compound & case & functional & remark & average total (electronic + ionic) dielectric constant & a-axis static dielectric constant & b-axis static dielectric constant & static dielectric constant along c \\
\hline
perovskite BaTiO3 with 7 Hf for Ti in 8 formula units & one quasi-random cell, stress-free, space group Pm-3m, pseudocubic axes a ≤ b ≤ c, single domain at 0 K and fixed strain & r²SCAN+rVV10 with PBEsol's Born charges and ε∞ & this method missed its lab check & 109 & 109 & 109 & 109 \\